1. tetragonal YSi2 (001) with a Pd (100) overlayer, lattice match 3: r2SCAN+rVV10 work per unit area to separate the interface into two free surfaces 4.32 J m-2, minimum atom–atom distance between film and substrate 2.18 angstrom, contact potential difference Φ(film) − Φ(substrate) 0.634 eV